Fe2O3 (C2/m, #12), wavelength: 206; HSE06 hybrid DFT; refractive index at 206 nm on HSE06's bands 2.00; birefringence at 206 nm on HSE06's bands 0.021